First-principles data

With DFT (r2SCAN), we obtain for polar orthorhombic (Pca21) HfO2 with Sc on 6.25% of the cation sites and F on 3.12% of the anion sites (stress-free, one quasi-random Hf30Sc2O62F2 cell, uniform polarization reversal with the polar and spacer layers swapping roles) (remark: not checked against measurements; another path to the same state is lower) a switching barrier of 78.2 meV per formula unit.

Calculations on H at an interstitial site paired with H at an interstitial site (H_i–H_i) in zinc-blende ZnSe (F-43m, cubic) (ground-state configuration in each charge state) with hybrid DFT (HSE06) (remark: the pair may not be bound; not checked against measurements) yield a transition level above the valence band top at a hydrostatic volume change of -1.5% (+2/0) of 0.190 eV, a transition level above the valence band top at a hydrostatic volume change of +1.5% (+2/0) of 0.350 eV, a transition level above the valence band top at -2% biaxial strain in the (001) plane in the most favourable orientation (+2/0) of 0.157 eV, a transition level above the valence band top at +2% biaxial strain in the (001) plane in the most favourable orientation (+2/0) of 0.281 eV, a transition level above the valence band top at -1% strain under uniaxial stress along [110] in the most favourable orientation (+2/0) of 0.210 eV and a transition level above the valence band top at +1% strain under uniaxial stress along [110] in the most favourable orientation (+2/0) of 0.281 eV.